Simulation summary

| Crystal | Symmetry | System | Method | Remark | Result |
|---|---|---|---|---|---|
| SnSO | P2_13 | - | WC | doubtful | extinction coefficient at 589 nm 0.675 |
| Nb6AlGaC2 | Amm2 | - | r²SCAN | doubtful: two programs disagree under PBEsol | extinction coefficient at 589 nm 3.075 |
| RhCoAs2P2 | Pc | - | r²SCAN | doubtful: two programs disagree under PBEsol | extinction coefficient at 589 nm 1.584 |
| PtAuB2 | F222 | - | PBEsol | doubtful | extinction coefficient at 589 nm 2.089 |
| Sn4S7O | R3 | - | r²SCAN | doubtful | extinction coefficient at 589 nm 1.496 |
| NiCuCo10 | Cm | - | r²SCAN | doubtful: two programs disagree under PBEsol | extinction coefficient at 589 nm 4.756; extinction coefficient at 193 nm 1.538 |
| CdNiF6 | R-3 | Ag_Cd, 1 in 4 | PBEsol | - | extinction coefficient at 589 nm 0.809; refractive index at 193 nm 1.006; extinction coefficient at 193 nm 0.407 |
| ordered SnSe0.5Te0.5 | I4_1/amd | - | r²SCAN | doubtful: two programs disagree under PBEsol | extinction coefficient at 589 nm 5.259 |
| iron digermanide (FeGe2) | P4_2/mnm | - | PBEsol | doubtful | extinction coefficient at 589 nm 1.346 |
| AgNa2AsS4 | Pmn2_1 | - | PBEsol | doubtful | extinction coefficient at 589 nm 0.734 |
| Cd5Zn3SeTe7 | Pmm2 | - | M08-SO | doubtful | extinction coefficient at 589 nm 0.000; refractive index at 193 nm 3.192; extinction coefficient at 193 nm 2.409 |
| AuCoIr10 | C2/m | - | PBEsol | doubtful: two programs disagree under PBEsol | extinction coefficient at 589 nm 5.715; extinction coefficient at 193 nm 1.878 |
| Os2SiGe | P21 | - | r²SCAN | doubtful: two programs disagree under PBEsol | extinction coefficient at 589 nm 1.737 |
| GaAl3Cu8Y2 | P-4m2 | - | PBEsol | doubtful | extinction coefficient at 589 nm 3.021 |
| ordered Cd0.25Hg0.75S | Pm-3m | - | r²SCAN | doubtful | extinction coefficient at 589 nm 0.414 |
| ZrSe | I4_1md | - | PBEsol | doubtful | extinction coefficient at 589 nm 2.476 |
| Al4Fe3VMn4Ti4 | P-43m | - | r²SCAN | doubtful: two programs disagree under PBEsol | extinction coefficient at 589 nm 2.859; extinction coefficient at 193 nm 1.960 |
| Mn2CoIrNi5 | Cm | - | PBEsol | doubtful: two programs disagree under PBEsol | extinction coefficient at 589 nm 4.888 |
| Ti3O4 | Fmmm | - | PBEsol | doubtful: two programs disagree under PBEsol | extinction coefficient at 589 nm 3.263; extinction coefficient at 193 nm 0.946 |
| GaAlRh2Li4 | P-4m2 | - | SCAN+rVV10 | doubtful | extinction coefficient at 589 nm 3.859; refractive index at 193 nm 1.155 |
| AgNa5As2S8 | Pm | - | HSE06 | doubtful | extinction coefficient at 589 nm 0.000 |
| ullmannite-type IrSbSe | - | - | HSE06 | doubtful: two programs disagree under PBEsol | extinction coefficient at 589 nm 0.053 |
| In3Fe | P4_2/mnm | - | r²SCAN | doubtful: two programs disagree under PBEsol | extinction coefficient at 589 nm 1.958 |
| Nb3GaC | Cmcm | - | PBEsol | doubtful: two programs disagree under PBEsol | extinction coefficient at 589 nm 2.887 |